First-principles data

crystal  space group  method  ΔEf [eV per atom]
Ga4CdSb4Se  Pmn21, orthorhombic  r2SCAN+rVV10  -0.30
orthorhombic VLi3F6  -  r2SCAN+U  -3.20
AlPSe2S2  P222  r2SCAN  -0.57
CaBeSi2As4  I-4  r2SCAN  -0.29